SiH3(NiPr2) adsorbed on Ru(0001), with a quarter layer of O in hcp hollows (2×2), coverage 0.99 per nm², reacted: split into SiC6H14N (on O and Ru) and 3 × H (on Ru), 3 Si-H bonds opened by rev-vdW-DF2 (remark: not checked against measurements; other products may be lower) => reactive adsorption energy from the gas (negative if exothermic) -3.33 eV
GeH4 adsorbed on bare Co(0001), coverage 1.19 per nm², reacted: split into GeH (on Co) and 3 × H (on Co), 3 Ge-H bonds opened by rev-vdW-DF2 (remark: the same calculation in r2SCAN+rVV10 missed its lab check) => reactive adsorption energy from the gas (negative if exothermic) -2.84 eV
HF adsorbate on a bare m-HfO2(001) slab, coverage 0.95 per nm², reacted: split into F (on Hf) and H (on O), 1 F-H bond opened by RPBE-D3//r2SCAN+rVV10 (remark: not checked against measurements; the surface is metastable, as it has a lower form) => reactive adsorption energy from the gas (negative if exothermic) -2.61 eV
SiH2(NHtBu)2 adsorbed on bare rutile SnO2(110), coverage 0.58 per nm², reacted: split into SiC8H21N2 (on O) and H (on O), 1 Si-H and 1 N-H bonds opened and 1 N-H bond formed by r2SCAN+rVV10 (remark: not checked against measurements; electrons probably enter the slab's conduction band, so it's sensitive to the cell and method; depends on the slab's thickness; other products may be lower) => reactive adsorption energy from the gas (negative if exothermic) -4.60 eV
Cl2 on clean Cu(111), coverage 1.14 per nm², reacted: split into 2 × Cl (on Cu), 1 Cl-Cl bond opened by RPBE (remark: the same calculation in r2SCAN+rVV10 missed its lab check) => reactive adsorption energy from the gas (negative if exothermic) -3.27 eV
Si2Cl6 adsorbate on a clean bixbyite Y2O3(111) slab, coverage 0.52 per nm², reacted: split into Si2Cl4 (on O) and 2 × Cl (on Y), 2 Si-Cl bonds opened by HSE06-D3//r2SCAN+rVV10 (remark: not checked against measurements; other products may be lower) => reactive adsorption energy from the gas (negative if exothermic) -7.78 eV
Si2H6 adsorbed on bare NiSi(010), in the setting Pnma, whose b is the shortest axis, coverage 0.89 per nm², reacted: split into Si2H4 (on Ni) and 2 × H (on Si), 2 Si-H bonds opened by rev-vdW-DF2 (remark: not checked against measurements; the thin slab distorts; the surface is metastable, as it has a lower form; other products may be lower) => reactive adsorption energy from the gas (negative if exothermic) -2.38 eV
XeF2 on the Si(100)-(2×1):F surface, one F on every dimer atom, coverage 0.85 per nm², reacted: split into Xe (unbound) and 2 × F (on Si), 2 Xe-F bonds opened by r2SCAN+rVV10 (remark: not checked against measurements; other products may be lower) => reactive adsorption energy from the gas (negative if exothermic) -7.22 eV
MoF6 adsorbed on bare Ti(0001), coverage 0.84 per nm², reacted: split into MoF2 (on Ti) and 4 × F (on Ti), 4 Mo-F bonds opened by r2SCAN+rVV10 (remark: this method missed its lab check; the slab's magnetism is unchecked; the slab's magnetism is probably much exaggerated; other products may be lower) => reactive adsorption energy from the gas (negative if exothermic) -13.11 eV
O3 adsorbed on bare β-Si3N4(0001), coverage 0.67 per nm², reacted: split into O (on Si) and O2 (on N and Si), 1 O-O bond opened by HSE06-D3//r2SCAN+rVV10 (remark: not checked against measurements; the surface is metastable, as it has a lower form; other products may be lower) => reactive adsorption energy from the gas (negative if exothermic) -5.37 eV
O2 adsorbed on bare CoSi2(111), ending in a Si-Co-Si trilayer, coverage 0.91 per nm², reacted: split into 2 × O (on Si), 1 O-O bond opened by r2SCAN+rVV10 (remark: not checked against measurements; other products may be lower) => reactive adsorption energy from the gas (negative if exothermic) -6.03 eV
Me3Ga on the clean (111) face of Cu2O, coverage 0.81 per nm², reacted: split into GaC2H6 (on O) and CH3O (with O from the surface, unbound), 1 Ga-C bond opened by RPBE-D3//r2SCAN+rVV10 (remark: not checked against measurements; other products may be lower) => reactive adsorption energy from the gas (negative if exothermic) -2.62 eV
monatomic F adsorbed on the NH2- and H-covered (10-10) face of GaN (one NH2 on every outermost Ga, one H on every outermost N), coverage 1.01 per nm², reacted: on 1 Ga, H2N came loose from the slab, and in the surface 1 Ga-N bond opened by r2SCAN+rVV10 (remark: not checked against measurements; other products may be lower) => reactive adsorption energy from the gas (negative if exothermic) -2.60 eV
CF3COOH on partially silylated alpha-cristobalite SiO2(101) with 2.4 OSiMe3 and 2.4 OH per nm², coverage 0.61 per nm², reacted: C3H4O2F3 (with CH3 from the surface, on Si) by r2SCAN+rVV10 (remark: not checked against measurements; one of several forms of this termination; other products may be lower) => reactive adsorption energy from the gas (negative if exothermic) -1.72 eV
SiI4 on clean Mo(110), coverage 0.89 per nm², reacted: split into Si (on Mo) and 4 × I (on Mo), 4 I-Si bonds opened by rev-vdW-DF2 (remark: the same calculation in r2SCAN+rVV10 missed its lab check) => reactive adsorption energy from the gas (negative if exothermic) -8.80 eV
MeCHO adsorbed on Si0.5Ge0.5(100)-(2×1), with one H on each dimer atom, coverage 0.82 per nm², reacted: C2H5O (with H from the surface, on Si) by RPBE-D3//r2SCAN+rVV10 (remark: not checked against measurements; one random arrangement of the alloy; other products may be lower) => reactive adsorption energy from the gas (negative if exothermic) -1.52 eV